Crystal & Case & Functional & Remark & Molecular adsorption energy (negative if bound) [eV] \\
\hline
bare amorphous HfO2 & methoxo(methyl)bis(methylcyclopentadienyl)hafnium adsorbed, 1.19 nm² cell & HSE06-D3(BJ)//r²SCAN+rVV10 & not checked against measurements; crowded by its periodic images; one patch of a glass that a learned potential made; the adsorbed molecule has a nearly broken bond & -3.06 \\
methylated amorphous SiO$_2$ with 2.8 Si-CH$_3$/nm² and 1.4 OH/nm² (model of SiOCH) & bis(N,N'-diisopropylacetamidinato)manganese adsorbed, 1.45 nm² periodic slab model & optB88-vdW//r²SCAN+rVV10 & not checked against measurements; one patch of a glass that a learned potential made; the slab may have a lower form & -1.45 \\